Simulation summary

## TiGe2O6 in C2, monoclinic, (001) slab, d_slab = 5.8 Å
PBEsol+U results
ionisation energy: 7.25 eV

## hafnium titanium oxide HfTiO4 in C2/m, monoclinic, (100) slab, d_slab = 12.1 Å
r2SCAN results
ionisation energy: 7.74 eV

## monoclinic InSe, nanosheet, 3 ML
HSE06@PBE results
ionisation energy: 5.84 eV

## TlBiSeTe in R3m, (11-20) surface, 8.7 Å film
r2SCAN results
ionisation energy: 4.73 eV

## wurtzite ZnS, (11-20) slab, d_slab = 9.5 Å
HSE06@PBE results
ionisation energy: 6.97 eV
lab value: ZnS (phase not stated): ionisation energy 7.5 eV (photothreshold)

## aluminum nitride AlN in Fm-3m, cubic, (001) slab, d_slab = 4.0 Å
PBE results
ionisation energy: 4.97 eV
lab value: AlN (P63mc): ionisation energy 9.5 eV (air-exposed epitaxial film, unchanged after sputter and anneal, synchrotron ARUPS)

## In2CS in R3m, rhombohedral, (11-20) slab, d_slab = 7.6 Å
LDA results
ionisation energy: 5.15 eV

## rock-salt GaN, (001) slab, d_slab = 6.4 Å
HSE06 results
ionisation energy: 5.21 eV
lab value: GaN (P63mc): ionisation energy 7.5 eV (p-type; sum of electron affinity and band gap)

## Sb2Se2Te in R3m, rhombohedral, nanosheet, 3 ML
r2SCAN+D3(BJ) results
remark: doubtful
ionisation energy: 5.59 eV

## Bi3Sb5S6Se6, nanosheet
r2SCAN+rVV10 results
remark: doubtful
ionisation energy: 5.53 eV

## In2CTe in R3m, rhombohedral, (11-20) slab, d_slab = 3.9 Å
LDA results
ionisation energy: 5.24 eV

## SnGeSiN4 in P21/m, monoclinic, (010) slab, d_slab = 4.7 Å
r2SCAN+D3(BJ) results
ionisation energy: 5.98 eV

## spinel TiS2, (001) slab, d_slab = 4.8 Å
PBE results
ionisation energy: 6.03 eV

## indium aluminum arsenide In2AlAs3 in I-4m2, tetragonal, (100) slab, d_slab = 6.3 Å
PBEsol results
ionisation energy: 5.01 eV

## Bi2O2Se in I4/mmm, (101) surface, 11.1 Å film
r2SCAN results
ionisation energy: 4.78 eV
lab value: Bi2O2Se (I4/mmm): ionisation energy 5.1 eV (n-type, valence band level)

## cubic SrF2 in Fm-3m, (311) surface, 10.6 Å film
r2SCAN+D3(BJ)-ATM results
ionisation energy: 7.22 eV
lab value: SrF2 (Fm-3m): ionisation energy 10.96 eV (printed as work function, counted from valence band top)